Q: What does GGA-PBEsol give for Mg2Hg8S2Te7Se (Pm)?
A: The E_mix (ref. MgHg4SSe4 and MgHg4STe4, both R3m) is -11.77 meV atom⁻¹.

Task: estimate the HSE06 result for ordered Mg0.2Hg0.8S0.2Te0.4Se0.4 (Pm, No. 6) (remark: doubtful: it includes the strain energy of another functional's geometry).
Answer: E_mix (ref. MgHg4SSe4 and MgHg4STe4, both R3m) 8.900 meV atom⁻¹